Simulation summary

compound & space group & theory & formation energy [eV/atom] \\
\hline
Cu-Au-Sn compound Cu$_4$AuSn & C2 & PBEsol & 0.0 \\